At the DD-r2SCAN level, a silicon dopant on a gallium site adjacent to the hydrogen interstitial in gallium monoarsenide (GaAs) (in its lowest form at each charge) (remark: the pair may not be bound) shows a relaxation volume (charge +2, Fermi level at the valence band top) of 12.3 Å³, a relaxation volume (charge +2, Fermi level at the conduction band bottom) of 48.6 Å³, a slope of the formation energy with tensile biaxial strain in the (001) plane (charge +2, Fermi level at the valence band top, minimum over orientations) of -80 meV/%, a slope of the formation energy with tensile biaxial strain in the (001) plane (charge +2, Fermi level at the valence band top, maximum over orientations) of -59 meV/%, a slope of the formation energy with tensile strain under uniaxial stress along [110] (charge +2, Fermi level at the valence band top, minimum over orientations) of -58 meV/% and a slope of the formation energy with tensile strain under uniaxial stress along [110] (charge +2, Fermi level at the valence band top, maximum over orientations) of -18 meV/%.
According to DFT-HSE06, a calcium dopant on a gallium site adjacent to a magnesium dopant on a gallium site in gallium mononitride (GaN) (in its lowest form at each charge) (remark: not checked against measurements) has a relaxation volume (charge 0) of 14.3 Å³, a slope of the formation energy with tensile biaxial strain in the (001) plane (charge 0) of -336 meV/%, a slope of the formation energy with tensile strain under uniaxial stress along [100] (charge 0, minimum over orientations) of -117 meV/% and a slope of the formation energy with tensile strain under uniaxial stress along [100] (charge 0, maximum over orientations) of -111 meV/%.
According to DFT-HSE06, an yttrium dopant on a hafnium site adjacent to the hydrogen interstitial in ferroelectric orthorhombic hafnium(IV) oxide (in its lowest form at each charge) (remark: not checked against measurements) has a relaxation volume (charge +1, Fermi level at the valence band top) of 8.8 Å³ and a relaxation volume (charge +1, Fermi level at the conduction band bottom) of 10.2 Å³.